Calculated properties

We ran HSE06 (relaxed in HSE06) on interstitial H in amorphous In-Al-Zn oxide (In:Al:Zn = 3:1:2) (remark: a learned potential made the glass; the activation energy is too high, to judge by measurements on In-Ga-Zn oxides) and found that its sample-to-sample σ of the long-range E_m referenced to the deepest site, q = +1 is 0.15 eV.

When the gas-phase reaction Ti(OMe)3(OiPr) → Ti(OMe)3 + OiPr is calculated with a collision-limit estimate on ωB97M(2)//PBE0-D3(BJ) (remark: not checked against measurements), the log₁₀ of the upper-bound high-pressure-limit rate coefficient in s⁻¹ at 200 °C is -24.5, the log₁₀ of the upper-bound high-pressure-limit rate coefficient in s⁻¹ at 300 °C is -16.7 and the log₁₀ of the upper-bound high-pressure-limit rate coefficient in s⁻¹ at 400 °C is -11.2.

When an O atom (bonded to 4 In at 2.10 to 2.28 Å) in indium gallium oxide (amorphous, 3 In per 1 Ga) (defect-free, melt-quenched sample 6) is calculated with DFT-r2SCAN (remark: such values missed their lab check; a learned potential made the glass), the oxygen-17 quadrupolar coupling C_Q is 2.73 MHz and the EFG asymmetry parameter η is 0.71.

We ran harmonic transition-state theory on r2SCAN+rVV10//rev-vdW-DF2 on CoCl2* → CoCl* + Cl* on the Si-terminated CoSi2(111) surface with 3.6 N(CH3)2/nm² preadsorbed (A = 1.12 nm²) (remark: the same calculation in rev-vdW-DF2 missed its lab check on clean surfaces' barriers; the layer rearranges into a higher form than its reference, and a lower one may exist) and found that its log10(k_1/s⁻¹), forward step, T = 200 °C is 7.1, its log10(k_1/s⁻¹), forward step, T = 300 °C is 8.1, its log10(k_1/s⁻¹), forward step, T = 400 °C is 8.8, its log10 of the reverse reaction rate per site in s⁻¹ at unit coverages and 300 °C is 1.9 and its log10 of the reactive sticking probability at 300 °C, assuming no blocking by the layer is 0.0.

We ran DFT-r2SCAN on Ge on La's site next to Si on La's site in hexagonal La2O3 (P-3m1) (charge 0, C1 but nearly Cs symmetry, local vibrational mode: the highest of 4 found about its light atoms, mainly a stretch of O-Si) (remark: its lab check passed, but had no case like this) and found that its isotopic shift Δν in the harmonic approximation (³⁰Si relative to ²⁸Si at the Si atom of the defect) is -13.7 1/cm and its harmonic isotopic shift on replacing ¹⁶O with ¹⁸O at a site 1.64 Å from the defect's Si is -17.3 1/cm.

When Pt at the Zr position in PZT 50/50 (Pb2ZrTiO6) (No. 160) is calculated with DFT-r2SCAN (remark: this charge state isn't settled), the Bader charge on Pt for defect charge state q = +5 is 1.91 e.

We ran DD-r2SCAN on Ru at the Si position in 4H-silicon carbide (h configuration on the Si sublattice, M(q = 0) = 0 μ_B, M(q = -1) = 1 μ_B) and found that its ΔQ (0/-1) is 0.58 amu^½ Å and its largest atom displacement on changing charge state, 0/-1 is 0.08 Å.

We ran r2SCAN with half a core hole on an O atom (neighbours Ga at 1.84 Å (which has 4 O), Ga at 1.87 Å (5 O), Ga at 1.91 Å (4 O)) in amorphous In-Ga oxide (In:Ga = 1:2) (defect-free, quenched sample 8, 1 eV broadening, energy scale calibrated to ZnO's measured peak) (remark: such values missed their lab check; a learned potential made the glass) and found that its oxygen K-edge photoabsorption onset (defined by σ reaching 0.25 Mb) is 533.70 eV, its O K-edge XAS centroid (528–548 eV) is 539.46 eV, its position of the 1st of 2 absorption peaks at the O K edge is 536.8 eV and its O K-edge absorption peak energy (2nd of 2 peaks) is 547.3 eV.